Computed values

Within HSE06 hybrid DFT, Rb4BaI6 [R-3c] is found to have a calculated band gap of 4.73 eV.

Within r2SCAN meta-GGA, a (0 1 0) slab of SrCaHf2O6 [Imm2] is found to have a surface energy of 1.38 J/m².